First-principles data

## Ag1 Cd3 Sc4 in #123, (001)-oriented surface
r2SCAN results
specific surface energy: 1.35 J m-2

## Mg1 O1
r2SCANh results
calculated Eg^dir: 6.64 eV
density: 3.63 g/cm^3
energy relative to competing phases: -1589 meV atom⁻¹
measured: band gap = 7.7 eV (direct, optical), density = 3.58 g/cm³ (magnesia)

## TaNb2Mo2 in Cmcm, (151) surface
r2SCAN results
workfunction: 4.58 eV

## Fe5 Ir1 in #65
r2SCAN results
bulk modulus B0: 202 GPa

## perovskite YTiO3, (121)-oriented surface
r2SCAN results
specific surface energy: 1.36 J m-2

## La9 Ni5 O19 in #42, Cu(i) defect
r2SCAN+U results
ΔV_rel(Cu_i): 6.6 Å^3
net spin moment change of the simulation cell after inserting one copper atom: 0.33 Bohr magnetons

## ordered BeCdGe2Sb0.125P3.875 in #1, (1-10)-oriented surface
r2SCAN results
specific surface energy: 0.80 J m-2

## Bi11 F36 Ga1 in #5
r2SCAN0 results
volume per atom: 12.9 Å^3/atom

## HfTa2N in P4/nmm
LDA results
bulk modulus B0: 240 GPa

## C4 N5 Rb1 in #14
r2SCAN results
formation energy from the elements: 0.14 eV per atom

## Ba4CeMn3O12 in R-3m
r2SCAN+U results
density: 6.19 g/cm^3
energy relative to competing phases: -9 meV atom⁻¹

## N2 Zr5 in #15, (112)-oriented surface
r2SCAN results
remark: on (112), with the saddle 0.99 eV below the gas
r²SCAN barrier height Eb for dissociative chemisorption of gaseous H2O: 0.00 eV

## In31 S32 Te16 Ti1 in #1
r2SCAN+rVV10 results
G: 13 GPa
tensile modulus: 32 GPa

## C15 TmAl2
r2SCAN results
formation energy from the elements: -0.57 eV per atom

## As1 Cu1 Ge1 Se1 in #29
r2SCAN results
net magnetic moment μ: 0.00 μB per atom

## Ba1 Ge1 O8 P2 in #147
r2SCAN+rVV10 results
G: 55 GPa
tensile modulus: 131 GPa